Compound	Case	Method	Remark	Result
initially bare Si(100), with buckled dimers (p(2×2)), after adding 10.2 Cl per nm²	one impact of a neutral 25 eV Xe atom, incident along the normal, aimed at a point 0.1 Å from the highest Si atom, on a line that passes 1.85 Å from Cl 1.0 Å above the top and 0.10 Å from Si at the top, slab at 0 K	r2SCAN molecular dynamics	not checked against measurements; one trajectory, not a mean	number of ruptured slab bonds left unhealed between the remaining atoms after relaxation 3; new-bond count of the slab between retained atoms, after relaxing 4
monolayer hexagonal BN (h-BN), freestanding	one impact of a neutral 25 eV Ne atom, incident along the normal, on a line that passes 0.71 Å from B at the top and 0.73 Å from N at the top, slab at 0 K	r2SCAN molecular dynamics	not checked against measurements; one trajectory, not a mean	number of unhealed bond breaks in the slab 0.00
bare MgO(100)	one impact of a neutral 15 eV Ar atom, incident along the normal, aimed at a point 0.1 Å from the middle of the widest gap between the top atoms, on a line that passes 1.40 Å from O at the top and 1.45 Å from Mg at the top, slab at 0 K	r2SCAN molecular dynamics	not checked against measurements; one trajectory, not a mean	number of unhealed bond breaks in the slab 0.00
β-Si3N4(0001) covered with OH (6.0 nm⁻²) and NH (6.0 nm⁻²)	one impact of a neutral 50 eV Ar atom, incident along the normal, on a line that passes 1.51 Å from H 1.1 Å above the top and 0.44 Å from H 0.5 Å above the top, slab at 0 K	r2SCAN molecular dynamics	not checked against measurements; a longer run might end differently; one trajectory, not a mean	number of ruptured slab bonds left unhealed between the remaining atoms after relaxation 2; new-bond count of the slab between retained atoms, after relaxing 2
rearranged amorphous SiO2 with OH	one impact of a neutral 25 eV Ar atom, at normal incidence, lateral offsets 1.06 Å from O (2.2 Å down from the top) and 1.50 Å from Si (2.4 Å down from the top), surface at 0 K	r2SCAN molecular dynamics	not checked against measurements; a longer run might end differently; one trajectory, not a mean; a learned potential made the glass	number of unhealed bond breaks in the slab 0.00